DFT results

H2MnO7P2 (C2/c, no. 15), chromium dopant on a manganese site (Cr_Mn), 1 out of 4
functional: TASK
remark: doubtful
calculated width of the largest electronic gap close to EF: 2.443 eV

Ag2Cu3Al8 (Cmmm), neutral Ag-on-Cu antisite (14-fold site), 26-atom cell, from the pure elements
functional: DFT (PBEsol)
ΔEf: 0.62 eV

RbSnInCl6 (P312)
functional: PET-OMAD-S (machine-learned potential)
lowest ω_opt(Γ) (< 0 if imaginary): -31.61 cm⁻¹

P2Rh5Y2 (P4/mmm, no. 123), neutral missing yttrium atom (V_Y) (16-fold site), 36-atom supercell
functional: DFT (PBEsol)
electronic density of states near the Fermi level (within about 0.4 eV): 0.538 states/eV per atom